nitrogen substituting for oxygen near the interface of amorphous HfO2 on amorphous In3GaZn2O8 (6.4 Å into the a-In3GaZn2O8 from interface 1) was studied in TASK (remark: one site in one model; shallow levels aren't counted; includes a wider rearrangement of the stack), where its lowest-formation-energy charge state with the Fermi level at the valence band edge of amorphous In3GaZn2O8 equals 3 e and its equilibrium charge state at EF = EC in a-In3GaZn2O8 equals -1 e.